Calculated properties

[hybrid DFT (HSE06)] HfO2 (Pmn2_1, No. 31) (remark: doubtful): hole effective mass mh* harmonically averaged over directions = 2.911 m_e
[LDA (VWN)] InK2O4Sc (P-6m2, No. 187), m/n superlattice, m = 2, n = 2: hole effective mass mh* harmonically averaged over directions = 1.266 m_e
[hybrid DFT (HSE06)] BeCd2SSe2 (Imm2, No. 44): hole effective mass mh* harmonically averaged over directions = 0.354 m_e
[DFT (r2SCAN)] AlFeHfIr (F-43m, No. 216): hole effective mass mh* harmonically averaged over directions = 0.257 m_e